DFT results

a (110)-oriented zinc blende magnesium selenide surface (6.3 Å film) was studied in HSE06@PBE, where its E_vac − E_VBM equals 6.60 eV.
Within GGA-PBEsol, rhombohedral ordered SrS0.25Se0.75 in R-3m, No. 166 is found to have a calculated largest spacing between adjacent energy levels near the Fermi level of 2.075 eV and a calculated electronic gap between occupied and empty levels of 2.075 eV.
V_Ti^{0} in monoclinic ordered Hf0.5Ti0.5Si in P2_1/m, No. 11 (32-atom cell) was studied in optB88-vdW, where its electronic DOS in a window of about ±0.4 eV centered on the Fermi energy equals 0.448 states/eV per atom.
Within HSE06 hybrid DFT, cubic ordered Si0.25Ge0.75C in P-43m, No. 215 is found to have a calculated largest spacing between adjacent energy levels near the Fermi level of 2.531 eV and a calculated electronic gap between occupied and empty levels of 2.531 eV.
A neutral Cd vacancy in Rb2CdCl4 in I4/mmm (35-atom cell, from the pure elements) was studied in DFT-LDA (remark: doubtful: it includes the strain energy of another functional's geometry), where its defect formation energy equals 5.32 eV.
Within LDA (VWN), trigonal ordered Zr0.5Ti0.5SSe in P-3m1, No. 164 is found to have an electronic DOS in a window of about ±0.4 eV centered on the Fermi energy of 0.221 states/eV per atom.
a (010)-oriented monoclinic Cu2CdSnO4 surface in C2/m, No. 12 (6.5 Å film) was studied in GGA-PBEsol, where its surface energy equals 0.83 J m⁻².
tetragonal Cd2ZnSSe2 in I-4m2, No. 119 was studied in DFT-LDA, where its calculated bandgap energy equals 0.56 eV.
trigonal Ti3CN2 in P-3m1, No. 164 was studied in r2SCAN meta-GGA, where its a-axis length equals 3.016 Å and its c-axis length equals 7.385 Å.
The (100) face of orthorhombic Ni2Si (dinickel silicide) in Pnma, No. 62 (4.9 Å film) was studied in GGA-PBEsol, where its E_vac − EF equals 4.88 eV. Experimentally, Ni2Si (Pnma) has a work function of 4.94 eV.
The (001) surface of rock-salt InN in Fm-3m (7.1 Å film) was studied in RPBE (remark: doubtful), where its electronic DOS in a window of about ±0.2 eV centered on the Fermi energy equals 0.172 states/eV per atom.
Within r2SCAN meta-GGA, monoclinic ordered Sn0.5Ge0.5Te in Cm, No. 8 (remark: doubtful: the cells may differ in a second way, such as a distortion that only some of them made, so their differences needn't come from the stated change) is found to have an a-axis length of 7.478 Å, a cell parameter along the b axis of 4.338 Å and a c-axis length of 8.035 Å.